perovskite F3MnNa (temperature: 300) was studied in Boltzmann equation in r2SCAN+U, where its mean width of the phonons, as a share of their frequency, at 300 K by the Boltzmann equation in r2SCAN+U equals 16.7 %.